At the r2SCAN+rVV10 level, Ag2Fe3HfAs4 (P21/m) (remark: the magnetic order is undecided) shows a net spin moment of 0.27 μ_B/atom. At the DFT (r2SCAN) level, ScSiO3 (P41212) shows a net spin moment of 0.00 μ_B/atom. According to r2SCAN+U, CoCuF3 (P21/c) (remark: the magnetic order is undecided) has a net spin moment of 0.00 μ_B/atom. At the DFT (r2SCAN) level, AlNbTi4 (P3m1) shows a net spin moment of 0.00 μ_B/atom.